Calculated properties

Y6NiSi2S14 (P3, no. 143) by r2SCAN shifted to the HSE06 gap → photon energy hν at the 1 per micron onset of direct absorption 3.06 eV, calculated optical absorption onset relative to Eg 0.15 eV, photon energy hν at the 10 per micron onset of direct absorption 3.78 eV, absorption coefficient at 589 nm from direct transitions 0.00 per μm, maximum theoretical PV efficiency for a 0.5-micrometer-thick absorber (direct absorption only) 3.6 %
Ag2HfF6 (P4_2/mnm, no. 136) by r2SCAN + SOC → hole-band spin splitting 0.00 meV, valence-band spin-splitting strength αv 0.00 eV Å, spin splitting of the conduction band 0.00 meV, linear spin-splitting coefficient of the conduction band 0.00 eV Å